compound  symmetry  functional  remark  result  measured
FeCr3W2  Amm2, No. 38  optB88-vdW  -  net moment 0.3 μB/atom  -
Ge  Cmcm, No. 63  DFT-r2SCAN  without LO-TO splitting  top optical phonon 309 cm-1  Ge (diamond, Fd-3m): highest zone-centre phonon = 300.7 cm⁻¹ (single crystal, 298 K, Raman scattering)